DFT results

LDA run on orthorhombic ordered AlP0.75As0.25 [Amm2], neutral aluminum antisite on the arsenic site (Al_{As}), periodic cell with 32 atoms (remark: doubtful: the moment doesn't fit the electron count, so bands are partly filled on this k-mesh) finished: total magnetic moment per cell = 1.333 Bohr magnetons, largest on-site spin moment = 0.398 Bohr magnetons
PBEsol run on LaY2LuO6 [P3m1], Sn substituting for Lu, 1 in 4 (remark: doubtful) finished: total magnetic moment per cell = 0.125 Bohr magnetons, largest on-site spin moment = 0.016 Bohr magnetons
RPBE run on rhombohedral trizinc tellurate [R3], iron incorporated on the zinc sublattice (Fe_{Zn}) (site 1 of 3), 16.7% Fe-doped (remark: doubtful: the moment doesn't fit the electron count, so bands are partly filled on this k-mesh) finished: total magnetic moment per cell = 4.17 Bohr magnetons, largest on-site spin moment = 3.711 Bohr magnetons
r²SCAN+D3(BJ) run on trigonal ordered In0.25Ga0.75Te0.5S0.5 [P3m1], neutral gallium vacancy defect (v_{Ga}) (site 2 of 3), periodic cell with 32 atoms (remark: doubtful: the moment doesn't fit the electron count, so bands are partly filled on this k-mesh) finished: total magnetic moment per cell = 0.583 Bohr magnetons, largest on-site spin moment = 0.056 Bohr magnetons
PBE run on Rb2MoAgCl6 [Fm-3m], Se substituting for Cl, 1 in 18 finished: total magnetic moment per cell = 8 Bohr magnetons, largest on-site spin moment = 2.853 Bohr magnetons
LDA run on Sn3Si5Ge8 [P1], neutral Sn vacancy (site 2 of 3), 32-atom cell finished: total magnetic moment per cell = 0.073 Bohr magnetons, largest on-site spin moment = 0.025 Bohr magnetons
r²SCAN run on M-yttrium orthotantalate [C2/c], magnesium incorporated on the yttrium sublattice (Mg_{Y}), 1 of 4 replaced finished: total magnetic moment per cell = 1 Bohr magnetons, largest on-site spin moment = 0.156 Bohr magnetons
r²SCAN run on rhombohedral copper chromium disulfide [R3m], neutral chromium vacancy defect (v_{Cr}), +3% biaxial strain in the (0001) plane, 28-atom supercell (remark: doubtful: the moment doesn't fit the electron count, so bands are partly filled on this k-mesh) finished: total magnetic moment per cell = 15.15 Bohr magnetons, largest on-site spin moment = 2.959 Bohr magnetons
r²SCAN run on Al2PAs [R3m], Ge substituting for Al (next to 1 As and 3 P), 1 in 14 finished: total magnetic moment per cell = 0.999 Bohr magnetons, largest on-site spin moment = 0.143 Bohr magnetons
PBEsol run on hexagonal CdZn2O3 [P6_3mc], nitrogen incorporated on the oxygen sublattice (N_{O}) (next to 3 Cd and 1 Zn), 1 of 18 replaced (remark: doubtful: the moment doesn't fit the electron count, so bands are partly filled on this k-mesh) finished: total magnetic moment per cell = 1.102 Bohr magnetons, largest on-site spin moment = 0.470 Bohr magnetons
AM05 run on orthorhombic ditantalum pentoxide [Cmmm], nitrogen incorporated on the oxygen sublattice (N_{O}) (site 3 of 3), 10% N-doped finished: total magnetic moment per cell = 1 Bohr magnetons, largest on-site spin moment = 0.445 Bohr magnetons
PBEsol run on tetragonal lithium indate, titanium incorporated on the indium sublattice (Ti_{In}), 25% Ti-doped (remark: doubtful: the moment doesn't fit the electron count, so bands are partly filled on this k-mesh) finished: total magnetic moment per cell = 0.664 Bohr magnetons, largest on-site spin moment = 0.402 Bohr magnetons
r²SCAN+rVV10 run on cubic ordered Al0.25Ga0.75P [P-43m], nickel incorporated on the gallium sublattice (Ni_{Ga}), 1 of 12 replaced finished: total magnetic moment per cell = 2.999 Bohr magnetons, largest on-site spin moment = 1.255 Bohr magnetons
LDA run on ZrSSe [P3m1], neutral S vacancy, 27-atom cell finished: total magnetic moment per cell = 0.000 Bohr magnetons, largest on-site spin moment = 0.000 Bohr magnetons
PBEsol run on tetragonal silicon(IV) oxide [I4_1/amd], neutral silicon vacancy defect (v_{Si}), periodic cell with 30 atoms finished: total magnetic moment per cell = 3.999 Bohr magnetons, largest on-site spin moment = 0.401 Bohr magnetons
HSE06 run on tetragonal MgMnTe2 [P-4m2], gallium incorporated on the magnesium sublattice (Ga_{Mg}), 1 of 8 replaced (remark: doubtful) finished: total magnetic moment per cell = 1 Bohr magnetons
PBE run on rhombohedral ordered Ga0.5Al0.5P [R3m], sulfur incorporated on the phosphorus sublattice (S_{P}) (next to 3 Al and 1 P), 1 of 14 replaced finished: total magnetic moment per cell = 0.996 Bohr magnetons, largest on-site spin moment = 0.241 Bohr magnetons
PBEsol run on monoclinic ScGa3Al2N6 [Cm], neutral nitrogen vacancy defect (v_{N}) (next to 2 Al and 2 Ga), periodic cell with 36 atoms (remark: doubtful) finished: total magnetic moment per cell = 0.331 Bohr magnetons, largest on-site spin moment = 0.050 Bohr magnetons
PBE run on Mg3CdZn2O6 [P3m1], neutral Mg vacancy (site 1 of 3), 36-atom cell finished: total magnetic moment per cell = 1.998 Bohr magnetons, largest on-site spin moment = 0.358 Bohr magnetons
PBEsol run on w-boron nitride, carbon incorporated on the nitrogen sublattice (C_{N}), -0.75% biaxial strain in the (0001) plane, 1/18 doping (remark: doubtful) finished: total magnetic moment per cell = 0.429 Bohr magnetons, largest on-site spin moment = 0.064 Bohr magnetons
LDA run on triclinic ordered Si0.5Ge0.5 [P1], neutral germanium vacancy defect (v_{Ge}) (site 2 of 5), periodic cell with 30 atoms (remark: doubtful: a label or description may not fit the structure that was computed) finished: total magnetic moment per cell = 0.002 Bohr magnetons, largest on-site spin moment = 0.000 Bohr magnetons
r²SCAN run on trigonal titanium(IV) oxide [P3_121], phosphorus incorporated on the oxygen sublattice (P_{O}), 1 of 18 replaced finished: total magnetic moment per cell = 1 Bohr magnetons, largest on-site spin moment = 0.408 Bohr magnetons
PBE run on carbon, substitutional phosphorus (P_{C}) in a sheet, 5.56% P-doped finished: total magnetic moment per cell = 1 Bohr magnetons, largest on-site spin moment = 0.063 Bohr magnetons
PBEsol run on alpha-Si3N4 [P31c], neutral Si vacancy (site 2 of 2), 28-atom cell (remark: doubtful: the moment doesn't fit the electron count, so bands are partly filled on this k-mesh) finished: total magnetic moment per cell = 1.482 Bohr magnetons, largest on-site spin moment = 0.159 Bohr magnetons
PBEsol run on trigonal Sc3AlIn2N6 [P31m], neutral scandium vacancy defect (v_{Sc}), periodic cell with 36 atoms finished: total magnetic moment per cell = 3 Bohr magnetons, largest on-site spin moment = 0.482 Bohr magnetons
PBE run on monoclinic Hf2TiVO8 [Pm], niobium incorporated on the hafnium sublattice (Nb_{Hf}) (site 2 of 2), 1 of 4 replaced (remark: doubtful) finished: total magnetic moment per cell = 2.775 Bohr magnetons, largest on-site spin moment = 1.227 Bohr magnetons
LDA run on GeSi2O6 [C2], neutral Ge vacancy, 36-atom cell finished: total magnetic moment per cell = 4 Bohr magnetons, largest on-site spin moment = 0.848 Bohr magnetons
r²SCAN run on triclinic K5Te3 [P-1], arsenic incorporated on the tellurium sublattice (As_{Te}) (10-fold site), 1 of 12 replaced (remark: doubtful: the moment doesn't fit the electron count, so bands are partly filled on this k-mesh) finished: total magnetic moment per cell = 2 Bohr magnetons, largest on-site spin moment = 1.206 Bohr magnetons
PBE run on K6Si2O7 [P21/c], neutral K vacancy (site 1 of 3), 30-atom cell (remark: doubtful) finished: total magnetic moment per cell = 1 Bohr magnetons
PBE+D3(BJ) run on monoclinic BiSb3Se3Te3 [Cm], phosphorus incorporated on the selenium sublattice (P_{Se}) (site 2 of 3), 1 of 9 replaced (remark: doubtful) finished: total magnetic moment per cell = 0.266 Bohr magnetons, largest on-site spin moment = 0.020 Bohr magnetons
LDA run on orthorhombic diantimony trisulfide [Pnma], tin incorporated on the antimony sublattice (Sn_{Sb}) (3-fold site), 1 of 16 replaced (remark: doubtful) finished: total magnetic moment per cell = 0.151 Bohr magnetons, largest on-site spin moment = 0.037 Bohr magnetons
PBE+D3(BJ) run on trigonal ordered In0.25Ga0.75S [P3m1], silicon incorporated on the gallium sublattice (Si_{Ga}) (site 2 of 3), 1 of 12 replaced (remark: doubtful) finished: total magnetic moment per cell = 0.203 Bohr magnetons, largest on-site spin moment = 0.012 Bohr magnetons